gaseous Pt(CO)2(NCMe) (name: (acetonitrile)dicarbonylplatinum) was studied in PBE0-D3(BJ)//ωB97X-D3(BJ) (remark: not checked against measurements), where its vertical IP equals 8.92 eV, its adiabatic IE with rearrangement upon ionization equals 7.32 eV and its VEA equals 0.31 eV.

Within CCSD(T)//ωB97X-D3(BJ), gaseous Mn(allyl)2 (name: bis(allyl)manganese) (remark: not checked against measurements; a ground state's spin is unsure) is found to have a vertical IP of 6.37 eV, an adiabatic IE with rearrangement upon ionization of 6.18 eV, an AEA of 0.56 eV and a vertical detachment energy (VDE) of the anion of 0.86 eV.

Within PBE0-D3(BJ)//ωB97X-D3(BJ), gaseous WOCl4(py) (name: tetrachlorooxo(pyridine)tungsten) (remark: not checked against measurements) is found to have a vertical IP of 9.88 eV, an adiabatic ionisation potential (AIP) of 9.22 eV, a VEA of 2.88 eV, an AEA of 3.12 eV and a vertical detachment energy (VDE) of the anion of 3.34 eV.

Within ωB97M-V//ωB97X-D3(BJ), gaseous CrF5 (name: chromium pentafluoride) (remark: not checked against measurements; unsure, as CCSD(T) disagrees) is found to have a vertical IP of 13.25 eV.